formula; symmetry; case; theory; remark; result
Sc5AlN6; P31m; on the lattice of Ga5AlN6; GGA-PBE; -; "min. optical phonon freq. at Γ (imag. as negative) 140.2 1/cm; mean electronic dielectric constant ε∞ 6.429; orientationally averaged refractive index in the long-wavelength limit 2.536; double refraction (ne − no) 0.039"
HfVSi4; Amm2; at p = 10 GPa; r²SCAN; -; calculated bandgap energy 0.00 eV
ordered Cd0.5Hg0.5Se0.5Te0.5; Pmm2; -; TPSS; doubtful: it includes the strain energy of another functional's geometry; relative energy vs. the I-4m2 polymorph -5.68 meV atom⁻¹
Al3NSb2; P3m1; -2.4% biaxial strain in the (0001) plane; r2SCAN+rVV10; doubtful: it includes the strain energy of another functional's geometry; energy difference ΔE with respect to the unstrained lattice 5.228 meV atom⁻¹
ordered In0.125Al0.875N; P3m1; -; GGA-PBEsol; -; hole effective mass mh* harmonically averaged over directions 0.804 m₀
Cd3Mg3S5Se; P3m1; -; MACE-MPA-0 (machine-learned potential); -; "single-crystal elastic constant C44 13.75 GPa; ν_VRH 0.359; isotropic aggregate VP 4.552 km/s; speed of sound (shear waves, polycrystal) 2.137 km/s; θD from the mean sound velocity 243.5 K"
AuB3O6; C2; -; GGA-PBEsol; doubtful: it includes the strain energy of another functional's geometry; enthalpy of formation -1.70 eV/atom
Pb3Hf2TiO9; Pm; -; r²SCAN; -; average electron effective mass 1.33 m₀
ordered Ba0.5Sr0.5Hf0.5Ti0.5O3; P4/nmm; -; SevenNet-l3i5 (machine-learned potential); -; bulk modulus B 162 GPa
PtReS3Se; P3m1; -; PBE+D3(BJ); -; "DOS within ~0.2 eV of EF 0.882 states/eV per atom; spin polarization near the Fermi level 3.89 %; maximum site-projected spin moment 0.158 μB"
Sr2ZrSnO6; Pmna; -; GGA-PBE; -; "density 5.729 g cm⁻³; mean nearest-neighbour distance 2.176 angstrom; a-axis lattice constant 5.835 angstrom; cell parameter along the b axis 8.170 angstrom; unit cell dimension c 5.851 angstrom; average nearest-neighbor distance at the 6-coordinate Sn site 2.093 angstrom"
Hf2SiGeO8; P2/m; -; SevenNet-0 (machine-learned potential); -; "shear modulus (VRH average) 114.3 GPa; E_Hill 293.7 GPa; ν_VRH 0.284; isotropic aggregate VP 7.092 km/s; speed of sound (shear waves, polycrystal) 3.893 km/s; θD from the mean sound velocity 585.6 K"
Ni3SeO6; P21/c; -; PBE+U; -; total magnetic moment per atom 0.20 μB/atom
ordered Sr0.5Ca0.5SnO3; Fm-3m; -; r²SCAN; -; "density 5.812 g cm⁻³; mean nearest-neighbour distance 2.187 angstrom; a-axis lattice constant 8.077 angstrom; average nearest-neighbor distance at the 6-coordinate Sn site 2.019 angstrom"
MgCu2SnS4; I-4; +1.5% uniaxial strain along [001]; GGA-PBEsol; -; average electron effective mass 0.09 m₀
La2MnSnO6; Fm-3m; at p = 10 GPa; GGA-PBE; -; "a-axis lattice constant 7.972 angstrom; density 7.177 g cm⁻³; mean nearest-neighbour distance 2.149 angstrom"